amorphous InGaZnO₄ generated with a cooling rate of 3 K/ps, Ga atom (bonded to 4 O; 2.89 Å from the defect) at an O vacancy holding one H (charge -1; as H on metal; the missing O was bonded to 3 In; nearest metals In at 1.6 Å, In at 2.1 Å, In at 2.2 Å, Ga at 2.9 Å and Ga at 3.5 Å)
functional: r2SCAN
remark: not checked against measurements; a learned potential made the glass; metals trap two of the electrons, and in HSE06 such forms are almost never as stable as charge +1; without the cell's charged background, about 0.2 eV higher per unit of positive charge; with the core hole its sign may differ
initial-state Ga 1s binding-energy shift (relative to its element's mean in the defect-free film): -0.01 eV
initial-state Ga 1s binding-energy shift (relative to the same atom without the defect): -0.01 eV